With r2SCAN+D3(BJ), we obtain for SiCl$_4$ [I$\bar{4}$3m] an elastic constant C11 of 3.75 GPa, an elastic constant C12 of 4.95 GPa and an elastic constant C44 of 5.17 GPa.

With GGA-PBEsol, we obtain for Ti$_5$Pt$_4$Al [P4/mmm] (remark: doubtful: the cell is unstable against strain in DFT) an elastic constant C11 of 176.1 GPa, an elastic constant C12 of 225.0 GPa, an elastic constant C13 of 138.3 GPa, an elastic constant C33 of 293.1 GPa and an elastic constant C44 of 67.69 GPa.

Calculations on Ti3Ru4Pt2Al3 [P-3m1] with MACE-MPA-0 (machine-learned potential) yield an elastic constant C11 of 326.4 GPa, an elastic constant C12 of 191.1 GPa, an elastic constant C13 of 153.4 GPa, an elastic constant C33 of 388.4 GPa and an elastic constant C44 of 26.93 GPa.

Calculations on AuCd$_4$ [I4/m] with GGA-PBEsol (remark: doubtful: the cell is unstable against strain in DFT) yield an elastic constant C11 of 92.06 GPa, an elastic constant C12 of 73.72 GPa, an elastic constant C13 of 71.92 GPa, an elastic constant C33 of 94.52 GPa and an elastic constant C44 of -7.68 GPa.

With MACE-MPA-0 (machine-learned potential), we obtain for TaIrCoCu [F$\bar{4}$3m] an elastic constant C11 of 220.7 GPa, an elastic constant C12 of 225.8 GPa and an elastic constant C44 of 124.1 GPa.

Calculations on Na$_4$SrCS [P$\bar{6}$m2] with MACE-MPA-0 (machine-learned potential) (remark: doubtful: it relaxed to a cell whose proportions differ from the given one's by over 8%) yield an elastic constant C11 of 42.12 GPa, an elastic constant C12 of 41.17 GPa, an elastic constant C13 of 22.26 GPa, an elastic constant C33 of 26.78 GPa and an elastic constant C44 of -62.94 GPa.

Calculations on ZrPdAuPb [F-43m] with PET-OMat-S (machine-learned potential) (remark: doubtful: the cell is unstable against strain in DFT) yield an elastic constant C11 of 90.07 GPa, an elastic constant C12 of 105.4 GPa and an elastic constant C44 of 31.91 GPa.

Calculations on MnCu$_4$Al$_5$ [P4/mmm] with SevenNet-0 (machine-learned potential) yield an elastic constant C11 of 94.39 GPa, an elastic constant C12 of 107.9 GPa, an elastic constant C13 of 109.5 GPa, an elastic constant C33 of 166.1 GPa and an elastic constant C44 of 47.31 GPa.

With MACE-MPA-0 (machine-learned potential), we obtain for Ti$_2$Nb$_2$Si$_3$ [R$\bar{3}$m] an elastic constant C11 of 124.0 GPa, an elastic constant C12 of 122.5 GPa, an elastic constant C13 of 116.3 GPa, an elastic constant C33 of 146.6 GPa and an elastic constant C44 of 29.61 GPa.

Calculations on BaCa$_2$ZnSnSiO$_8$ [P3] with rigid-ion Morse (force field) yield an elastic constant C11 of 117.0 GPa, an elastic constant C12 of 87.21 GPa, an elastic constant C13 of 40.09 GPa, an elastic constant C33 of 191.8 GPa and an elastic constant C44 of 23.66 GPa.

With GGA-PBEsol, we obtain for CrTlF$_6$ [R$\bar{3}$] (on the lattice of MoTlF6) an elastic constant C11 of 1.49 GPa, an elastic constant C12 of -1.96 GPa, an elastic constant C13 of -1.13 GPa, an elastic constant C33 of 4.21 GPa, an elastic constant C44 of 1.97 GPa and a largest spin moment on one atom of 0.876 μB.

Calculations on TiInF$_6$ [R$\bar{3}$m] with SevenNet-l3i5 (machine-learned potential) (remark: doubtful: the cell is unstable against strain in DFT) yield an elastic constant C11 of -54.35 GPa, an elastic constant C12 of 199.3 GPa, an elastic constant C13 of 50.84 GPa, an elastic constant C33 of 86.97 GPa and an elastic constant C44 of -24.48 GPa.

With r²SCAN, we obtain for Sr$_2$CuSb [Fm$\bar{3}$m] (on the lattice of Sr2AuSb) (remark: doubtful) an elastic constant C11 of 62.74 GPa, an elastic constant C12 of 2.47 GPa, a Poisson's ratio (Hill average) of 0.132 and a longitudinal speed of sound in a polycrystal of 3.264 km/s.

Calculations on LiScO$_2$ [R$\bar{3}$m] with PBEsol+U (remark: doubtful: the cell is unstable against strain in DFT) yield an elastic constant C11 of 227.7 GPa, an elastic constant C12 of 63.43 GPa, an elastic constant C13 of 47.28 GPa, an elastic constant C33 of 294.2 GPa and an elastic constant C44 of -14.09 GPa.

Calculations on Mn$_2$PtPdNi$_2$ [P4/mmm] with HSE (remark: doubtful: the result may have an error that comes from the set-up or the analysis) yield an elastic constant C11 of 101.9 GPa, an elastic constant C12 of -42.98 GPa, an elastic constant C13 of 144.3 GPa and an elastic constant C33 of 139.2 GPa.

Calculations on Pd$_3$In$_2$ [P$\bar{3}$m1] with PET-OMat-S (machine-learned potential) yield an elastic constant C11 of 117.7 GPa, an elastic constant C12 of 103.9 GPa, an elastic constant C13 of 62.89 GPa, an elastic constant C33 of 181.8 GPa and an elastic constant C44 of 19.82 GPa.